Calculated properties

ZnGe2O5 in C2/c / N12 / formation energy: -1.65 eV/atom